DFT results

Cs2NaYCl6 (Fm-3m) / G₀W₀@r²SCAN (with r²SCAN's spin-orbit coupling added) / theoretical E_g^dir (G0W0+SOC): 8.40 eV / theoretical G0W0+SOC direct–fundamental gap difference: 0.00 eV
Rb2TeSe4 (C2/m) / G₀W₀@r²SCAN (with r²SCAN's spin-orbit coupling added) / theoretical E_g^dir (G0W0+SOC): 2.08 eV / theoretical G0W0+SOC direct–fundamental gap difference: 0.13 eV
RbLu2ScO5 (R3m) / G₀W₀@r²SCAN (with r²SCAN's spin-orbit coupling added) / theoretical E_g^dir (G0W0+SOC): 4.88 eV / theoretical G0W0+SOC direct–fundamental gap difference: 0.00 eV
BaZnS2 (P3121) / G₀W₀@r²SCAN (with r²SCAN's spin-orbit coupling added) / theoretical E_g^dir (G0W0+SOC): 4.33 eV / theoretical G0W0+SOC direct–fundamental gap difference: 0.00 eV
Cs2SeBr6 (Fm-3m) / G₀W₀@r²SCAN (with r²SCAN's spin-orbit coupling added) / theoretical E_g^dir (G0W0+SOC): 3.38 eV / theoretical G0W0+SOC direct–fundamental gap difference: 0.22 eV
Tl2PdSe2 (Cmc2_1) / G₀W₀@r²SCAN (with r²SCAN's spin-orbit coupling added) / theoretical E_g^dir (G0W0+SOC): 0.88 eV / theoretical G0W0+SOC direct–fundamental gap difference: 0.56 eV
Tl2SnS3 (C2/m) / G₀W₀@r²SCAN (with r²SCAN's spin-orbit coupling added) / theoretical E_g^dir (G0W0+SOC): 1.86 eV / theoretical G0W0+SOC direct–fundamental gap difference: 0.22 eV
KIF6 (R3) / G₀W₀@r²SCAN (with r²SCAN's spin-orbit coupling added) / theoretical E_g^dir (G0W0+SOC): 8.10 eV / theoretical G0W0+SOC direct–fundamental gap difference: 0.17 eV
Ca3GaAs3 (Pnma) / G₀W₀@r²SCAN (with r²SCAN's spin-orbit coupling added) / theoretical E_g^dir (G0W0+SOC): 1.26 eV / theoretical G0W0+SOC direct–fundamental gap difference: 0.00 eV
KAgTe (P6_3/mmc) / G₀W₀@r²SCAN (with r²SCAN's spin-orbit coupling added) / theoretical E_g^dir (G0W0+SOC): 1.49 eV / theoretical G0W0+SOC direct–fundamental gap difference: 0.00 eV
LiAgF4 (C2/m) / G₀W₀@r²SCAN (with r²SCAN's spin-orbit coupling added) / theoretical E_g^dir (G0W0+SOC): 4.54 eV / theoretical G0W0+SOC direct–fundamental gap difference: 0.24 eV
NaTl2GaF6 (Fm-3m) / G₀W₀@r²SCAN (with r²SCAN's spin-orbit coupling added) / theoretical E_g^dir (G0W0+SOC): 7.15 eV / theoretical G0W0+SOC direct–fundamental gap difference: 0.00 eV
Cs2NiF6 (Fm-3m) / G₀W₀@r²SCAN (with r²SCAN's spin-orbit coupling added) / theoretical E_g^dir (G0W0+SOC): 5.91 eV / theoretical G0W0+SOC direct–fundamental gap difference: 0.06 eV
RbSrCl3 (Cmcm) / G₀W₀@r²SCAN (with r²SCAN's spin-orbit coupling added) / theoretical E_g^dir (G0W0+SOC): 8.52 eV / theoretical G0W0+SOC direct–fundamental gap difference: 0.00 eV